RPBE predicts that an O-site vacancy near the SiO2 (nitrided)/SiC (4H, polar faces) interface (2.1 Å into the amorphous SiO2 from interface 1, the Si face, (0001), of 4H-SiC against nitrided SiO2, total charge 0, reaction: Si-Si + HF → Si-F + H-Si) (remark: one path at one site in one model; an end point may not be fully relaxed; not checked against measurements) has a relative energy of the initial state (zero: separated neutral site and HF gas molecule) of -0.08 eV, a saddle-point energy relative to the neutral site and HF at infinite separation of 0.88 eV and an energy of the reaction-path end point relative to the neutral site and HF at infinite separation of -2.00 eV.

ωB97M-V/SMD//B3LYP-D4 gives aqueous-phase scission of the germanium–silicon bond in Ge(SiH3)(OH)2-SiH3 (a molecular model for SiGe) by HF (6 further explicit waters, etchant at 1 mol/L, associative path) (remark: this method missed its lab check) an electronic energy of the exit-channel complex relative to the separated-reactant asymptote of -75.9 kJ/mol.